compound & symmetry & case & functional & result & experimental value \\
\hline
Ir₄Sr₇O₁₅ & R32, No. 155 & - & r²SCAN & net moment 0.00 μB/atom & - \\
Mg6Sc2O9 & P-31m & - & r²SCAN & shear modulus 110 GPa; Young's modulus 266 GPa & - \\
spinel MgGa2O4 & Fd-3m & - & HSE & calculated band gap 5.14 eV & - \\
Cu₂Sr₄NaSi₂Cl₃ & R3̄m, No. 166 & - & r2SCAN+rVV10 & bulk modulus 38 GPa & - \\
GeAs & C2/m & - & r²SCAN & density 4.91 g/cm³; energy above competing phases -13 meV/atom; cohesive energy 3.44 eV/atom & density = 5.37 g/cm³ (SiAs type, directly measured density) \\
La₂AsO₂ & P3̄m1, No. 164 & - & r²SCAN & energy of formation -2.87 eV/atom & - \\
CdV₂O₆H₂ & Pnma, No. 62 & - & r2SCAN+U & energy of formation -1.89 eV/atom & - \\
HfNb5S8 & Pm & - & r²SCAN & net moment 0.00 μB/atom & - \\
CaO₂ & C2, No. 5 & nonmagnetic calculation & r²SCAN & density 3.20 g/cm³; cohesive energy 4.70 eV/atom & CaO2 (I4/mmm): density = 3.23 g/cm³ \\
PbCs₂Se₂ & P2₁/c, No. 14 & (010) surface plane & r2SCAN+rVV10 & surface energy 0.25 J/m2 & - \\
CsNa2BO3 & Pmmn & - & G₀W₀@r2SCAN & least direct gap by G0W0 from r2SCAN 6.72 eV; excess of the least direct gap over the band gap by G0W0 from r2SCAN 0.08 eV & - \\
Ba₂KGe₃SbSe & C2/m, No. 12 & - & r2SCAN+rVV10 & shear modulus 19 GPa; Young's modulus 47 GPa & - \\